MgZr2Ga2 (P4/mbm), (100) surface | r²SCAN | surface energy 1.66 J m⁻²